DFT results

PET-OMat-S+D3(BJ) (machine-learned potential) run on SrAg2GeS4 (Pmn21, no. 31) (remark: doubtful: it relaxed to a cell whose proportions differ from the given one's by over 8%; without LO-TO splitting) finished: highest zone-center phonon frequency = 402 cm-1
PET-MAD-S 1.6+D3(BJ) (machine-learned potential) run on Sc2In2Sb3F3 (C2, no. 5) (remark: without LO-TO splitting) finished: highest zone-center phonon frequency = 410 cm-1
PBEsol run on AgAuNiSb (P3m1) (remark: without LO-TO splitting) finished: highest zone-center phonon frequency = 232 cm-1
PBEsol run on SbAl4PAs4 (R3m) (remark: without LO-TO splitting) finished: highest zone-center phonon frequency = 407 cm-1
PBEsol run on Cd8Al (I4/mmm, no. 139) (remark: without LO-TO splitting) finished: highest zone-center phonon frequency = 160 cm-1
MACE-MPA-0 (machine-learned potential) run on Li4ZnP2 (R-3m, no. 166) (remark: without LO-TO splitting) finished: highest zone-center phonon frequency = 397 cm-1
MACE-MPA-0 (machine-learned potential) run on Ta3FePt (Cmme, no. 67) (remark: without LO-TO splitting) finished: highest zone-center phonon frequency = 186 cm-1
r²SCAN run on K2PtI3Br (Amm2, no. 38) (remark: without LO-TO splitting) finished: highest zone-center phonon frequency = 201 cm-1
HSE06 run on TiV4W (F-43m, no. 216) (remark: without LO-TO splitting) finished: highest zone-center phonon frequency = 354 cm-1
HSE06 run on Ca5Cd (C2/m) (remark: doubtful: it relaxed to a cell whose proportions differ from the given one's by over 8%; without LO-TO splitting) finished: highest zone-center phonon frequency = 162 cm-1
AM05 run on cesium hexafluoroiodate(V) (R-3m, no. 166) (remark: without LO-TO splitting) finished: highest zone-center phonon frequency = 541 cm-1
MACE-MPA-0 (machine-learned potential) run on Mg2CuAlS4 (I-42m, no. 121) (remark: without LO-TO splitting) finished: highest zone-center phonon frequency = 402 cm-1
PET-OMat-S (machine-learned potential) run on CoCu (Amm2, no. 38) (remark: without LO-TO splitting) finished: highest zone-center phonon frequency = 267 cm-1
PBEsol run on Co4CdIn3 (P4/mmm) (remark: without LO-TO splitting) finished: highest zone-center phonon frequency = 218 cm-1
PBEsol run on K2S3 (Cmc21) (remark: without LO-TO splitting) finished: highest zone-center phonon frequency = 449 cm-1
rVV10 run on ordered ZrSe1.2Te0.8 (P-3m1, no. 164) (remark: without LO-TO splitting) finished: highest zone-center phonon frequency = 236 cm-1
PET-MAD-S 1.6 (machine-learned potential) run on Al2SnN (P63/mmc, no. 194) (remark: doubtful: it relaxed to a cell whose proportions differ from the given one's by over 8%; without LO-TO splitting) finished: highest zone-center phonon frequency = 460 cm-1
PBEsol run on Nb3P4 (Immm) (remark: without LO-TO splitting) finished: highest zone-center phonon frequency = 686 cm-1
rVV10 run on C6H9FO4 (P212121, no. 19), 4 GPa (remark: without LO-TO splitting) finished: highest zone-center phonon frequency = 3252 cm-1
PBEsol run on Sc6IrCo5 (Cmmm) (remark: without LO-TO splitting) finished: highest zone-center phonon frequency = 330 cm-1
HSE06 run on Nb4Li3 (P6/mmm, no. 191) (remark: without LO-TO splitting) finished: highest zone-center phonon frequency = 583 cm-1
MEAM (force field) run on CrNi3 (Pmmm) (remark: without LO-TO splitting) finished: highest zone-center phonon frequency = 283 cm-1
PET-OMat-S (machine-learned potential) run on Mg3Cu2Pb2P4 (P-3m1, no. 164) (remark: without LO-TO splitting) finished: highest zone-center phonon frequency = 331 cm-1
PET-MAD-S 1.6 (machine-learned potential) run on Ag3TiF7 (R3m, no. 160) (remark: without LO-TO splitting) finished: highest zone-center phonon frequency = 545 cm-1